[RPBE+D4] Ru in place of Ti at the coincidence-lattice heterointerface of C54 TiSi2(001) and a graphene bilayer, one solute atom per 0.59 nm², matched at 1:4 surface cells, rotated by 0.1°, graphene strained by -2.8% and -3.4%, with a the shortest axis and c the longest (remark: not checked against measurements; an idealized interface, with no sites tried inside the graphene): solute segregation energy to the energetically preferred site from a substitutional site in bulk TiSi2 (negative if bound) = -0.06 eV